PBEsol predicts that a neutral Li interstitial (Liᵢ) in zinc-blende SiGe (supercell of 54 atoms, under silicon-rich conditions) has a formation energy of 0.17 eV.

PBEsol gives neutral antisite Co on the Mo sublattice (Co_Mo) in cubic HfMoCo₄ (F4̄3m) (24-site supercell, all Δμ = 0 relative to the elemental phases) a formation energy of 0.14 eV.

MACE-MPA-0 (machine-learned potential) predicts that a neutral vacant W site (Va_W) in orthorhombic W₂MoSi₆ (C222) (36-site supercell, all Δμ = 0 relative to the elemental phases) has a formation energy of 2.26 eV.

PBE predicts that the neutral O self-interstitial (Oᵢ) in monoclinic ZrO₂ (supercell of 24 atoms, under zirconium-rich conditions) (remark: doubtful: it includes the strain energy of another functional's geometry) has a formation energy of 6.85 eV.

PET-MAD-S 1.6 (machine-learned potential) gives a neutral Sn vacancy in TaSnS2 (P63/mmc) (32-atom cell, from the pure elements) a formation energy of 0.67 eV.

PBEsol predicts that the neutral La self-interstitial (Laᵢ) in hexagonal NaLaNi₄Si₂ (P6̄m2) (32-site supercell, all Δμ = 0 relative to the elemental phases) has a formation energy of -1.96 eV.

LDA gives neutral antisite P on the In sublattice (P_In) (site 2 of 3) in monoclinic In₃AlN₃P (Pm) (32-site supercell, all Δμ = 0 relative to the elemental phases) (remark: doubtful: it includes the strain energy of another functional's geometry) a formation energy of -0.68 eV.

MACE-MPA-0 (machine-learned potential) predicts that neutral antisite Te on the S sublattice (Te_S) in tetragonal Zn₄SSeTe₂ (P4̄2m) (32-site supercell, all Δμ = 0 relative to the elemental phases) has a formation energy of 0.38 eV.

r²SCAN+D3(BJ) gives the neutral Cu self-interstitial (Cuᵢ) in lautite (CuAsS) (24-site supercell, all Δμ = 0 relative to the elemental phases) (remark: doubtful: it includes the strain energy of another functional's geometry) a formation energy of 1.75 eV.

LAK predicts that a neutral Pt vacancy in fluorite-type PtAl2 (Fm-3m) (48-atom cell, Pt-rich) (remark: doubtful: it includes the strain energy of another functional's geometry) has a formation energy of 4.14 eV.

AM05 gives a neutral vacant Sn site (Va_Sn) (site 2 of 2) in trigonal Ge₃Sn (P3m1) (supercell of 32 atoms, under germanium-rich conditions) (remark: doubtful: it includes the strain energy of another functional's geometry) a formation energy of 1.10 eV.

PBEsol predicts that a neutral vacant Pd site (Va_Pd) (next to 3 Ca and 6 Pb) in hexagonal CaPdPb (P6̄2m) (27-site supercell, all Δμ = 0 relative to the elemental phases) has a formation energy of 1.24 eV.